Hf3NbCN2(100) in I4mm, slab thickness = 11.2 Å; PBEsol; electronic density of states near the Fermi level (within about 0.2 eV): 0.448 states/eV per atom
K4ZnP2 in R-3m; PBEsol (remark: doubtful); static relative permittivity: 8.5
FePd5, (010)-cut slab, ca. 11 Å thick, outermost palladium exchanged for platinum; WC; degree of spin polarisation around EF: -17.10 %; highest spin moment of any atom: 3.274 Bohr magnetons
Sc3PdAg3O8 in C2/m, neutral Sc-on-Ag antisite (site 2 of 2), 30-atom cell, from the pure elements; SevenNet-l3i5 (machine-learned potential); formation enthalpy: -5.49 eV
MgBi2Te4, Pb substituting for Bi in a sheet, 1 in every 8 substituted; HSE06 (remark: doubtful: it includes the strain energy of another functional's geometry); ΔE_sub: 0.40 eV
RbTlS(110) in C2/m, slab thickness = 16.8 Å; r2SCAN (remark: doubtful: it includes the strain energy of another functional's geometry); specific surface energy: 0.20 J m-2
TaPt2Si3, (010)-cut slab, slab thickness of about 9 Å, indexed in the ordered cell, Ta atoms nearest the surface replaced with Ti; PBEsol; average nearest-neighbor distance ⟨dNN⟩: 2.423 Å; distance between the outermost atomic planes: 7.636 Å; shortest interatomic distance between a substituted site and the remainder of the film: 2.523 Å
MoPt5 in P-62m; MEAM (force field); G_VRH: 70.46 GPa; E_VRH: 194.6 GPa; elastic constant C11: 366.7 GPa; elastic constant C12: 220.5 GPa; elastic constant C13: 218.7 GPa; elastic constant C33: 402.4 GPa
Ca4O3F2 in C2/m; SevenNet-0+D3(BJ) (machine-learned potential); G_VRH: 35.96 GPa; E_VRH: 92.66 GPa; Poisson's ratio from the Hill-averaged bulk and shear moduli: 0.288; polycrystalline P-wave velocity: 6.379 km s⁻¹; isotropic aggregate VS: 3.479 km s⁻¹; Debye temperature from elastic wave velocities: 465.4 K
TiSnPtS6 in Cm; rVV10; lowest zone-center optical phonon frequency (negative if imaginary): -61.10 cm⁻¹
Ir2Sn3(100) in C2/c, slab thickness = 9.9 Å; r2SCAN; specific surface energy: 1.06 J m-2
MgSc2ZrO in P4/mmm, neutral Zr vacancy, 40-atom cell, from the pure elements; r2SCAN+SOC; formation enthalpy: 1.34 eV